DFT results

TiWN (space group P31m, trigonal) was studied in r²SCAN, where its density of states within about 0.2 eV of the Fermi energy equals 0.383 states/eV per atom.

K₂AgIrCl₆ (space group P3̄m1, trigonal) was studied in DFT-LDA, where its electron effective mass equals 1.20 m_0.

C2Ge7Si3 (space group P3m1) was studied in HISS, where its average volume per atom equals 18 Å³/atom.

Nb₄N₅ (space group I4/m, tetragonal) (+1.6% biaxial strain parallel to (001), zero out-of-plane strain) was studied in r²SCAN, where its softest optical mode frequency at q = 0 (negative if unstable) equals 98.93 cm^-1.